* non-polar orthorhombic HfO2 (space group Pbcn) co-doped with 6.25 cat.% Ca and 6.25 cat.% W, cell and ions relaxed to zero stress, single Hf28Ca2W2O64 SQS cell: r²SCAN (remark: not checked against measurements) shortest pseudocubic lattice parameter 4.909 Å, intermediate-length cell edge in the pseudocubic setting 5.233 Å, length of the longest pseudocubic cell edge 5.759 Å
* Hf0.25Zr0.75O2 + 3.12 at.% Ti (cation basis), orthorhombic Pbca, antipolar, cell and ions relaxed to zero stress, single Zr24Hf7TiO64 SQS cell: r²SCAN (remark: not checked against measurements) shortest pseudocubic lattice parameter 5.026 Å, intermediate-length cell edge in the pseudocubic setting 5.082 Å, length of the longest pseudocubic cell edge 5.252 Å
* antipolar orthorhombic (Pbca) HfO2 with Ca on 6.25% of the cation sites and compensating vacancies on 3.12% of the O sites, clamped to the polar phase's (001) plane at -2% biaxial strain, in its own lowest orientation, one quasi-random Hf30Ca2O62 cell: GGA-PBEsol (remark: not checked against measurements) shortest pseudocubic lattice parameter 4.921 Å, intermediate-length cell edge in the pseudocubic setting 5.133 Å, length of the longest pseudocubic cell edge 5.248 Å
* P42/nmc ZrO2 containing 3.12 cation% Sr, compensating O vacancies on 1.56% and further uncompensated O vacancies on 3.12% of the O sites, cell and ions relaxed to zero stress, single Zr31SrO61 SQS cell: DFT-LDA (remark: not checked against measurements) shortest pseudocubic lattice parameter 5.045 Å, intermediate-length cell edge in the pseudocubic setting 5.049 Å, length of the longest pseudocubic cell edge 5.103 Å
* monoclinic (P21/c) Hf0.5Zr0.5O2 with Ga on 3.12% of the cation sites, Sc on 3.12% of the cation sites and compensating vacancies on 1.56% of the O sites, stress-free, one quasi-random Hf15Zr15GaScO63 cell: HSE (remark: not checked against measurements) shortest pseudocubic lattice parameter 5.140 Å, intermediate-length cell edge in the pseudocubic setting 5.175 Å, length of the longest pseudocubic cell edge 5.297 Å
* polar orthorhombic (Pca21) ZrO2 with Er on 6.25% of the cation sites and compensating vacancies on 1.56% of the O sites, clamped to the polar phase's (111) plane at -2% biaxial strain, in its own lowest orientation, one quasi-random Zr30Er2O63 cell: r²SCAN (remark: not checked against measurements) shortest pseudocubic lattice parameter 5.063 Å, intermediate-length cell edge in the pseudocubic setting 5.095 Å, length of the longest pseudocubic cell edge 5.245 Å
* Ba-doped, O-deficient tetragonal Hf0.75Zr0.25O2 (P42/nmc) with Ba on 6.25% of cation sites and compensating vacancies on 3.12% of O sites, cell and ions relaxed to zero stress, single Hf23Zr7Ba2O62 SQS cell: HSE (remark: not checked against measurements; the tetragonal cell is distorted, and is tetragonal only on average) shortest pseudocubic lattice parameter 5.114 Å, intermediate-length cell edge in the pseudocubic setting 5.136 Å, length of the longest pseudocubic cell edge 5.212 Å
* polar orthorhombic (Pca21) ZrO2 with uncompensated vacancies on 3.12% of the O sites, clamped to the polar phase's (111) plane at 0% biaxial strain, in its own lowest orientation, Zr32O62 cell: r²SCAN (remark: not checked against measurements) shortest pseudocubic lattice parameter 5.074 Å, intermediate-length cell edge in the pseudocubic setting 5.078 Å, length of the longest pseudocubic cell edge 5.280 Å
* charge-compensated Be-doped HfO2, space group Pbcn (No. 60), 3.12% cation-site doping, 1.56% of O sites vacant, lattice-matched to the polar phase's (111) plane under +2% biaxial strain, own minimum-energy orientation, cation disorder from a single Hf31BeO63 SQS: GGA-PBEsol (remark: not checked against measurements) shortest pseudocubic lattice parameter 5.001 Å, intermediate-length cell edge in the pseudocubic setting 5.165 Å, length of the longest pseudocubic cell edge 5.530 Å
* tetragonal HfO2 in P42/nmc with Y at 12.5% and Ge at 6.25% of the cation sites and O vacancies at 3.12% of the O sites for charge neutrality, cell and ions relaxed to zero stress, single Hf26Y4Ge2O62 SQS cell: HSE (remark: not checked against measurements; the tetragonal cell is distorted, and is tetragonal only on average) shortest pseudocubic lattice parameter 5.092 Å, intermediate-length cell edge in the pseudocubic setting 5.121 Å, length of the longest pseudocubic cell edge 5.135 Å
* ZrO2 + 12.5 at.% Al (cation basis), orthorhombic Pbca, antipolar, with 3.12% of O sites empty to balance the dopant charge, lattice-matched to the polar phase's (111) plane under +2% biaxial strain, own minimum-energy orientation, cation disorder from a single Zr28Al4O62 SQS: GGA-PBEsol (remark: not checked against measurements; the antipolar phase is strongly distorted) shortest pseudocubic lattice parameter 5.075 Å, intermediate-length cell edge in the pseudocubic setting 5.105 Å, length of the longest pseudocubic cell edge 5.151 Å
* monoclinic (P21/c) HfO2 with Lu on 6.25% of the cation sites and compensating vacancies on 1.56% of the O sites, clamped to the polar phase's (001) plane at -2% biaxial strain, in its own lowest orientation, one quasi-random Hf30Lu2O63 cell: GGA-PBEsol (remark: not checked against measurements) shortest pseudocubic lattice parameter 4.928 Å, intermediate-length cell edge in the pseudocubic setting 5.131 Å, length of the longest pseudocubic cell edge 5.358 Å
* Mg/Nb co-doped tetragonal Hf0.5Zr0.5O2 (P42/nmc) with 6.25% Mg and 12.5% Nb on the cation sites, cell and ions relaxed to zero stress, single Hf13Zr13Nb4Mg2O64 SQS cell: GGA-PBEsol (remark: not checked against measurements; the tetragonal cell is distorted, and is tetragonal only on average) shortest pseudocubic lattice parameter 5.042 Å, intermediate-length cell edge in the pseudocubic setting 5.047 Å, length of the longest pseudocubic cell edge 5.188 Å
* monoclinic Hf0.5Zr0.5O2 (P21/c) alloyed with Y and P at 3.12% and 3.12% of the metal sites, respectively, cell and ions relaxed to zero stress, single Hf15Zr15YPO64 SQS cell: r²SCAN (remark: not checked against measurements) shortest pseudocubic lattice parameter 5.160 Å, intermediate-length cell edge in the pseudocubic setting 5.180 Å, length of the longest pseudocubic cell edge 5.341 Å
* tetragonal ZrO2:Sn (P42/nmc, Sn at 6.25% of cations), lattice-matched to the polar phase's (001) plane under -2% biaxial strain, own minimum-energy orientation, cation disorder from a single Zr30Sn2O64 SQS: r2SCAN+rVV10 (remark: not checked against measurements) shortest pseudocubic lattice parameter 4.956 Å, intermediate-length cell edge in the pseudocubic setting 5.170 Å, length of the longest pseudocubic cell edge 5.240 Å
* monoclinic Hf0.5Zr0.5O2 (P21/c) alloyed with Sc and Mo at 12.5% and 6.25% of the metal sites, respectively, cell and ions relaxed to zero stress, single Hf13Zr13Sc4Mo2O64 SQS cell: r²SCAN (remark: not checked against measurements) shortest pseudocubic lattice parameter 5.113 Å, intermediate-length cell edge in the pseudocubic setting 5.186 Å, length of the longest pseudocubic cell edge 5.293 Å